crystal  symmetry  system  theory  result
BaAg2ZrTe4  Cmm2  +3% uniaxial strain along [100]  SevenNet-l3i5 (machine-learned potential)  energy relative to the unstrained structure 1.830 meV atom⁻¹; longitudinal stress in uniaxial tension (+) or compression (−) 0.603 GPa
HfSi₃CGe₃  Pmm2, #25  under biaxial strain of -2% in the (100) plane  DFT (PBEsol)  energy relative to the unstrained structure 8.214 meV atom⁻¹; average of the two in-plane principal stresses (tension taken as positive) -3.379 GPa
clinoenstatite (magnesium metasilicate)  P2₁/c, #14  under biaxial strain of +1.6% in the (010) plane, other dimensions fixed  rigid-ion Morse (force field)  energy relative to the unstrained structure 3.544 meV atom⁻¹; average of the two in-plane principal stresses (tension taken as positive) 3.063 GPa
Sn₃PtS₈  R-3m, #166  under biaxial strain of -0.8% in the (0001) plane  vdW-DF  energy relative to the unstrained structure 0.812 meV atom⁻¹; average of the two in-plane principal stresses (tension taken as positive) -0.673 GPa
K₄ZnP₂  R-3m, #166  under biaxial strain of +3% in the (0001) plane  PET-OMat-S (machine-learned potential)  energy relative to the unstrained structure 6.670 meV atom⁻¹; average of the two in-plane principal stresses (tension taken as positive) 0.956 GPa
TiSi₂O₆  C2, #5  under biaxial strain of +1.5% in the (001) plane, other dimensions fixed  rigid-ion Morse (force field)  energy relative to the unstrained structure 1.373 meV atom⁻¹; average of the two in-plane principal stresses (tension taken as positive) 1.040 GPa
Sr2ZnMoO6  Fm-3m  +0.75% biaxial strain in the (110) plane  DFT (PBEsol)  energy relative to the unstrained structure 0.983 meV atom⁻¹; average of the two in-plane principal stresses (tension taken as positive) 1.889 GPa
Ni₂GeSi  Pmn2₁, #31  under biaxial strain of +3% in the (001) plane  SevenNet-l3i5 (machine-learned potential)  energy relative to the unstrained structure 9.963 meV atom⁻¹; average of the two in-plane principal stresses (tension taken as positive) 3.983 GPa
NaBiS2  R-3m  +3% uniaxial strain along [11-20]  DFT (PBE)  energy relative to the unstrained structure 4.705 meV atom⁻¹; longitudinal stress in uniaxial tension (+) or compression (−) 2.043 GPa
Sb2GeO5  Cmc21  +1.5% shear strain between [100] and [001]  MACE-MPA-0+D3(BJ) (machine-learned potential)  energy relative to the unstrained structure 0.143 meV atom⁻¹; shear stress component 0.211 GPa
MgMnCo₂Ag₂  P2₁/m, #11  -0.75% strain applied along the [001] axis  SevenNet-l3i5 (machine-learned potential)  energy relative to the unstrained structure 0.327 meV atom⁻¹; longitudinal stress in uniaxial tension (+) or compression (−) -0.884 GPa
CsBiRe₂O₈  P-3m1, #164  under biaxial strain of +3% in the (0001) plane  PET-OMAD-S (machine-learned potential)  energy relative to the unstrained structure 3.820 meV atom⁻¹; average of the two in-plane principal stresses (tension taken as positive) 0.953 GPa
GaAlN2  P3m1  -1% biaxial strain in the (11-20) plane  PBE+D3  energy relative to the unstrained structure 2.705 meV atom⁻¹; average of the two in-plane principal stresses (tension taken as positive) -3.902 GPa
Hf₂Si₂SO₇  Cm, #8  under +1.8% shear between [100] and [010]  MACE-MPA-0 (machine-learned potential)  energy relative to the unstrained structure 0.552 meV atom⁻¹; shear stress component 0.786 GPa
HfTiN  Cmmm, #65  [010] axis strained by -3%, remaining dimensions unchanged  PET-OMAD-S (machine-learned potential)  energy relative to the unstrained structure 15.48 meV atom⁻¹; longitudinal stress in uniaxial tension (+) or compression (−) -12.59 GPa
CdHg5S6  Pm  -1.5% biaxial strain in the (001) plane  Stillinger-Weber (force field)  energy relative to the unstrained structure 4.208 meV atom⁻¹; average of the two in-plane principal stresses (tension taken as positive) -1.819 GPa